Calculated properties

Compound	Space group	Case	Method	Remark	Result
Fe4GaZn	C2/m	(110) slab, 7.0 Å film	HISS	-	mean density of states in a window of roughly ±0.2 eV centred on EF 0.225 states/eV per atom; spin polarization near the Fermi level 7.96 %; maximum spin magnetic moment on a single atom 3.111 Bohr magnetons
AlNiRh2	Fm-3m	-	DFT (LDA)	-	mean density of states in a window of roughly ±0.2 eV centred on EF 1.332 states/eV per atom; mean carrier speed at the Fermi energy 2.027 10⁵ m/s; spin polarization near the Fermi level -32.18 %; maximum spin magnetic moment on a single atom 0.684 Bohr magnetons
PRu2SiSr	I4mm	(100) slab, 6.2 Å film	r2SCAN+D3(BJ)-ATM	-	mean density of states in a window of roughly ±0.2 eV centred on EF 0.683 states/eV per atom
CCaPRu2	Cmcm	(100) slab, 3.8 Å film	DFT (r2SCAN)	-	mean density of states in a window of roughly ±0.2 eV centred on EF 0.585 states/eV per atom
Ir3Pt	R-3m	-	r2SCAN+rVV10	-	mean density of states in a window of roughly ±0.2 eV centred on EF 1.024 states/eV per atom; mean carrier speed at the Fermi energy 5.496 10⁵ m/s
La6GaSn2	P-62m	(10-10) surface, 21.2 Å film	hybrid DFT (HSE06)	-	mean density of states in a window of roughly ±0.2 eV centred on EF 1.003 states/eV per atom
Sc2ZrIn	I4/mmm	(100) surface, 6.6 Å film	DFT (LDA)	-	mean density of states in a window of roughly ±0.2 eV centred on EF 1.795 states/eV per atom
GeNiZr	Pnma	(001) slab, 7.3 Å film	r2SCAN+rVV10	-	mean density of states in a window of roughly ±0.2 eV centred on EF 0.787 states/eV per atom
PtSi2	Pnnm	(001) slab, 12.5 Å film	DFT (r2SCAN)	-	mean density of states in a window of roughly ±0.2 eV centred on EF 0.484 states/eV per atom
CoRh4	C2/m	(100) slab, 11.4 Å film	DFT-PBEsol	-	mean density of states in a window of roughly ±0.2 eV centred on EF 1.560 states/eV per atom; spin polarization near the Fermi level -8.85 %; maximum spin magnetic moment on a single atom 1.767 Bohr magnetons
Ni3Pt4W2	-	(100) surface slab, about 8 Å thick (on the ordered crystal's own axes)	hybrid DFT (HSE06)	-	mean density of states in a window of roughly ±0.2 eV centred on EF 0.452 states/eV per atom
iridium	-	(311) slab, 13.9 Å film	DFT-PBEsol	-	mean density of states in a window of roughly ±0.2 eV centred on EF 1.116 states/eV per atom
Co4Ga3Ta	I4/mmm	(100) slab, 8.2 Å film	HISS	-	mean density of states in a window of roughly ±0.2 eV centred on EF 0.226 states/eV per atom; spin polarization near the Fermi level 15.76 %; maximum spin magnetic moment on a single atom 1.788 Bohr magnetons
Al2Co3Nb	P4/mmm	-	hybrid DFT (HSE06)	-	mean density of states in a window of roughly ±0.2 eV centred on EF 0.347 states/eV per atom
Fe2Ir3Zn	P4/mmm	(110) surface, 3.8 Å film	DFT-PBEsol	-	mean density of states in a window of roughly ±0.2 eV centred on EF 1.480 states/eV per atom; spin polarization near the Fermi level 1.75 %; maximum spin magnetic moment on a single atom 2.313 Bohr magnetons
BaZnGa	P63/mmc	(11-20) surface, 8.7 Å film	hybrid DFT (HSE06)	-	mean density of states in a window of roughly ±0.2 eV centred on EF 0.806 states/eV per atom
GaInZn	-	(001) surface slab, about 12 Å thick (on the ordered crystal's own axes), with Pb for the outermost Ga	hybrid DFT (HSE06)	-	mean density of states in a window of roughly ±0.2 eV centred on EF 0.325 states/eV per atom
ZrSi2	Cmcm	(100) surface, 7.3 Å film	DFT-PBEsol	-	mean density of states in a window of roughly ±0.2 eV centred on EF 0.723 states/eV per atom
Ag4Au3In2	C2/m	(001) slab, 8.2 Å film	hybrid DFT (HSE06)	doubtful	mean density of states in a window of roughly ±0.2 eV centred on EF 0.283 states/eV per atom
Au5Zn4Ge	P4/mmm	(110) surface, 9.1 Å film	DFT (r2SCAN)	doubtful	mean density of states in a window of roughly ±0.2 eV centred on EF 0.257 states/eV per atom
Al2FeMn	-	(110) surface slab, about 8 Å thick	DFT-PBEsol	-	mean density of states in a window of roughly ±0.2 eV centred on EF 0.682 states/eV per atom; spin polarization near the Fermi level -38.53 %; maximum spin magnetic moment on a single atom 2.839 Bohr magnetons
BaLa2Se3	P-3m1	(10-10) slab, 7.5 Å film	r2SCAN+rVV10	-	mean density of states in a window of roughly ±0.2 eV centred on EF 0.911 states/eV per atom
ZrTi4Fe5	P4/mmm	(110) surface, 4.2 Å film	DFT (r2SCAN)	doubtful	mean density of states in a window of roughly ±0.2 eV centred on EF 0.869 states/eV per atom; spin polarization near the Fermi level -31.32 %; maximum spin magnetic moment on a single atom 2.412 Bohr magnetons
Nb4Ta3	I4/mmm	-	WC	-	mean density of states in a window of roughly ±0.2 eV centred on EF 1.446 states/eV per atom